NaMn2Ge2 (I4/mmm)
functional: r²SCAN
lead of the lowest order, collinear or not, over parallel spins: 165 meV per magnetic atom